Calculated properties

Task: estimate the harmonic transition-state theory on r2SCAN+rVV10//rev-vdW-DF2 result for *CH3CH2I → *CH2CH2I + *H on Ru(0001) predosed with iodine to 4.9 atoms nm⁻² (1.02 nm² cell) (remark: the same calculation in rev-vdW-DF2 missed its lab check on clean surfaces' barriers).
Answer: log10 of the forward rate coefficient in s⁻¹ at 200 °C 2.5, log10 of the forward rate coefficient in s⁻¹ at 300 °C 4.2, log10 of the forward rate coefficient in s⁻¹ at 400 °C 5.4 and base-10 logarithm of the reaction probability per incident gas molecule at 300 °C, if not blocked by the layer -5.2